Computed values

- a-InGaZnO4 (low density, 5.24 g/cc), In atom (bonded to 5 O; 3.84 Å from the defect) at interstitial H (charge +1; as a hydroxyl; nearest metals Zn at 2.7 Å, Zn at 2.7 Å, Zn at 2.7 Å, Zn at 3.5 Å and In at 3.8 Å): LAK on r2SCAN geometries (remark: such values missed their lab check, which had only other elements; a learned potential made the glass) quadrupole coupling C_Q of ¹¹⁵In 218 MHz